amorphous SiO₂ surface with an OH density of 4.1 nm⁻², reaction Ru(chd)(CO)3 → Ru(chd)(CO)2* + CO (Ru(chd)(CO)3 = tricarbonyl(1,3-cyclohexadiene)ruthenium) at a full inhibitor layer of trimethoxy(propyl)silane (bound by Si(nPr)(OMe)3 + H* → SiC5H13O2* + CH4O; 2.8 per nm²), less one molecule per cell,, at a gas pressure of 10 Pa, in a 1.45 nm² simulation cell by transition-state theory on HSE06-D3(BJ)//r2SCAN+rVV10 (remark: not checked against measurements; an unconfirmed saddle; one patch of a glass that a learned potential made; the separated products may be too high; the slab has a lower form; with estimated vibrations) => log10 of the net rate per site in s⁻¹, ignoring competing reactions (150 °C) -13.9, log10 of the net rate per site in s⁻¹, ignoring competing reactions (250 °C) -11.5, log10 of the net rate per site in s⁻¹, ignoring competing reactions (350 °C) -9.9
β-Si3N4(0001) with 6.0 OH and 6.0 NH per nm², reaction [C4H12NSi]* + Ru(tmm)(CO)3 → [C4H12NSi]Ru(tmm)(CO)2* + CO (Ru(tmm)(CO)3 = tricarbonyl(trimethylenemethane)ruthenium) at a full inhibitor layer of bis(dimethylamino)dimethylsilane (bound by SiMe2(NMe2)2 + H* → SiC4H12N* + C2H7N; 2.0 per nm²), less one molecule per cell,, 1.50 nm² cell, gas at 10 Pa by transition-state theory on HSE06-D3(BJ)//r2SCAN+rVV10 (remark: not checked against measurements; an unconfirmed saddle; the slab has a lower form; with estimated vibrations) => log10 of the net rate per site in s⁻¹, ignoring competing reactions (150 °C) -22.5, log10 of the net rate per site in s⁻¹, ignoring competing reactions (250 °C) -18.4, log10 of the net rate per site in s⁻¹, ignoring competing reactions (350 °C) -15.6
amorphous Al₂O₃ surface with an OH density of 7.2 nm⁻², reaction O-H* + MoO2Cl2 → O-MoO2Cl* + HCl at a full inhibitor layer of butylamine (bound by BuNH2 + OH* → C4H10N* + H2O; 3.6 per nm²), at a gas pressure of 10 Pa, in a 1.11 nm² simulation cell by transition-state theory on HSE06-D3(BJ)//r2SCAN+rVV10 (remark: not checked against measurements; an unconfirmed saddle; one patch of a glass that a learned potential made; the separated products may be too high; the slab has a lower form; with estimated vibrations) => log10 of the net rate per site in s⁻¹, ignoring competing reactions (250 °C) 3.9, log10 of the net rate per site in s⁻¹, ignoring competing reactions (400 °C) 3.1, log10 of the net rate per site in s⁻¹, ignoring competing reactions (550 °C) 2.5
bare Ru(0001), reaction [C6H17N2Si]* + Ru(tmm)(CO)3 → [C6H17N2Si]Ru(tmm)(CO)2* + CO (Ru(tmm)(CO)3 = tricarbonyl(trimethylenemethane)ruthenium) at a full inhibitor layer of bis(dimethylamino)dimethylsilane (bound by SiMe2(NMe2)2 → SiC6H17N2* + ½ H2; 1.9 per nm²), 1.57 nm² cell, gas at 10 Pa by transition-state theory on r2SCAN+rVV10 (remark: not checked against measurements; an unconfirmed saddle; with estimated vibrations) => log10 of the net rate per site in s⁻¹, ignoring competing reactions (150 °C) -17.9, log10 of the net rate per site in s⁻¹, ignoring competing reactions (250 °C) -14.7, log10 of the net rate per site in s⁻¹, ignoring competing reactions (350 °C) -12.5
W (110), bare, reaction HfCpCl3 → Hf(C5H5)Cl2* + Cl* (HfCpCl3 = trichloro(cyclopentadienyl)hafnium) at a full inhibitor layer of acetylacetone (enol) (bound by Hacac → C5H7O2* + ½ H2; 2.7 per nm²), less one molecule per cell,, at a gas pressure of 10 Pa, in a 1.48 nm² simulation cell by transition-state theory on rev-vdW-DF2//r2SCAN+rVV10 (remark: not checked against measurements; the product can fall back, so it assumes a further step that takes 1 s; with estimated vibrations) => log10 of the net rate per site in s⁻¹, ignoring competing reactions (150 °C) -2.1, log10 of the net rate per site in s⁻¹, ignoring competing reactions (250 °C) -1.7, log10 of the net rate per site in s⁻¹, ignoring competing reactions (350 °C) -1.4
amorphous HfO₂ surface with an OH density of 6.7 nm⁻², reaction [C6H6N]* + HfI4 → I* + [C6H6N]HfI3 at a full inhibitor layer of aniline (bound by aniline + OH* → C6H6N* + H2O; 4.2 per nm²), at a gas pressure of 10 Pa, in a 1.19 nm² simulation cell by transition-state theory on rev-vdW-DF2//r2SCAN+rVV10 (remark: not checked against measurements; from a constrained structure, not a true saddle; one patch of a glass that a learned potential made; with estimated vibrations) => log10 of the net rate per site in s⁻¹, ignoring competing reactions (150 °C) -15.2, log10 of the net rate per site in s⁻¹, ignoring competing reactions (250 °C) -12.7, log10 of the net rate per site in s⁻¹, ignoring competing reactions (350 °C) -11.0
Cu (111), bare, reaction CoCp2 → Co(C5H5)* + C5H5* (CoCp2 = bis(cyclopentadienyl)cobalt) at a full inhibitor layer of aniline (bound by aniline → C6H6N* + ½ H2; 5.4 per nm²), at a gas pressure of 10 Pa, in a 1.48 nm² simulation cell by transition-state theory on rev-vdW-DF2//r2SCAN+rVV10 (remark: not checked against measurements; a surface atom is drawn up, over an unknown barrier; from a constrained structure, not a true saddle; the final products' energy is unknown; with estimated vibrations) => log10 of the net rate per site in s⁻¹, ignoring competing reactions (150 °C) -40.6, log10 of the net rate per site in s⁻¹, ignoring competing reactions (250 °C) -32.8, log10 of the net rate per site in s⁻¹, ignoring competing reactions (350 °C) -27.5